Simulation summary

Crystal, Space group, System, Functional, Remark, Result
amorphous SiO2 with 4.1 OH per nm², -, "etch step (*O)2Si(OH)2 + HF(g) + HF(g) → (*O)SiF(OH)2 + *OH + HF(g) (HF breaking the Si-O back bond, with a second HF as the proton's relay), at a site where one Si atom starts bonded to O at 1.60, O at 1.63, O at 1.64, O at 1.64 Å, 1.45 nm² cell", transition-state theory on rev-vdW-DF2//r²SCAN+rVV10, "r2SCAN+rVV10 missed its lab check on barriers; a higher saddle may lie on the way; one patch of a glass that a learned potential made; one site of one small amorphous model; the surface is metastable, as it has a lower form", log10 of the rate constant (s⁻¹) from the adsorbed state at 25 °C -9.5; log10 of the rate constant (s⁻¹) from the adsorbed state at 250 °C -0.6; log10 of the rate constant (s⁻¹) from the adsorbed state at 600 °C 4.1
cubic Y2O3, Ia-3, "F on O's site next to a vacancy of Y, charge -1, spin 1/2, on the Y site with 6 O at a mean 2.28 Å, about C1 symmetry, nucleus: Y with 6 O at 2.21 to 2.37 Å, 2.28 Å from the atom with the most spin", r²SCAN on HSE06 geometries, this charge is never the stable one, net spin within the atom's Voronoi cell -0.011 electrons
intermediate in the gas-phase ligand-exchange reaction IrCl(CO)3 + SiH(CH3)3 → IrH(CO)3 + SiCl(CH3)3, -, "singlet, containing the reactant's Ir–Cl bond and the product's Ir–H bond but no other reacting bond", PW6B95-D3(BJ)//ωB97X-D3(BJ), not checked against measurements, relative enthalpy ΔH at 298 K (isolated reactants taken as zero) -47.7 kJ mol⁻¹
amorphous In-Zn oxide (In:Zn = 1:5), -, "O atom (of a hydroxyl; neighbours Zn at 2.03 Å (which has 4 O), Zn at 2.13 Å (5 O), In at 2.19 Å (5 O); H at 1.011 Å; 1.01 Å from the defect) at interstitial H (charge -1; as a hydroxyl; nearest metals Zn at 2.5 Å, Zn at 2.6 Å, Zn at 2.6 Å, Zn at 2.7 Å and In at 2.7 Å)", LAK ΔSCF on r²SCAN geometries, "a learned potential made the glass; it may ionize in a larger cell; metals trap two of the electrons, and in HSE06 such forms are almost never as stable as charge +1; includes a lasting rearrangement of the glass; without the cell's charged background, about 0.2 eV higher per unit of positive charge", O 1s BE shift vs. mean O BE of the defect-free film 1.54 eV
a 4-atom Ir cluster on bare monoclinic ZrO2(-111), -, "lowest form found, unreacted with the surface", DFT (PBEsol), the same calculation in r2SCAN+rVV10 missed its lab check, energy per metal atom referenced to the bulk phase of the metal 2.67 eV; binding energy per atom relative to free atoms (positive = bound) 5.70 eV
gas-phase protolysis Hf(N(CH3)2)4 + N2H4 → Hf(N(CH3)2)3(NH2NH) + HN(CH3)2, -, -, ωB97X-D3(BJ), -, internuclear separation of the reacting Hf–N bond in the first reactant 2.05 Å; Mayer's bond order for the reacting hafnium-nitrogen bond in the first-listed reactant 1.04; Hirshfeld stockholder charge of the first reactant's hafnium atom 0.70 e; length of the hydrogen–nitrogen bond that reacts in the second reactant 1.02 Å; Mayer bond order (MBO) of the reactive H–N bond in the second reactant 0.99
α-Al2O3, No. 167, "Ir dopant on an Al site, charge +1, spin 1/2, about C3 symmetry, nucleus: O with 3 Al at 1.85 to 2.01 Å and 1 Ir at 1.97 Å, 1.97 Å from the atom with the most spin, mean of 3 alike", hybrid DFT (HSE06), -, p-projected spin magnetization within the atom's PAW sphere 0.037 electrons
gas-phase ion-pair formation e⁻ + YH(NEtMe)2 → YH(NEtMe)⁻ + NEtMe⁺ (rearranged) + e⁻, -, -, PBE0-D3(BJ)//ωB97X-D3(BJ), not checked against measurements, thermochemical onset at 0 K 8.18 eV
reaction Al(CH3CH(CH2)CH3)3Cl* + Ni(tmeda)Cl* → Ni(CH3CH(CH2)CH3)(tmeda)Cl* + Al(CH3CH(CH2)CH3)2Cl* on Al-terminated NiAl(100), -, tmeda: tetramethylethylenediamine, rev-vdW-DF2, "this method missed its lab check; close to its periodic image, so may depend on the cell's size; only an estimate, as no saddle converged", activation barrier from reactants adsorbed at infinite separation 2.75 eV
antiparallel bilayer of WS2 sliding from AbA BaB to AbA CbC stacking, -, "stacking listed bottom to top, anions in uppercase", optB86b-vdW, not checked against measurements; this method probably binds layers somewhat too strongly, binding energy between AbA BaB-stacked layers 25.09 meV Å⁻²; activation energy for sliding away from AbA BaB stacking 22.38 meV per unit cell; interlayer slip barrier per unit area from the AbA BaB-stacked structure 2.574 meV Å⁻²; sliding barrier height (initial stacking AbA CbC) 4.66 meV per unit cell
diffusion of C along the (20-21)[1-210] symmetric tilt GB in hcp Ru, -, -, DFT (PBEsol), the same calculation in r2SCAN missed its lab check, "activation energy Q for diffusion parallel to [1-210], incl. any defect formation 0.97 eV; activation energy Q for diffusion parallel to [10-1-4], incl. any defect formation 2.76 eV; change in diffusion activation energy from bulk to boundary (direction of lowest activation energy) -0.61 eV; minimum Qgb plus segregation energy, relative to lattice diffusion -1.95 eV"
otherwise H-covered Si(001)-2×1, -, "reaction SnH3* + H* → SnH2* + H2(g) (elimination from an adsorbed fragment; the group's H leaves with the other site's H) at the two atoms of one dimer (Si-SnH3 and Si-H), 2.36 nm² cell", r²SCAN+rVV10, not checked against measurements, reaction energy to separated products at the most favourable site found 1.06 eV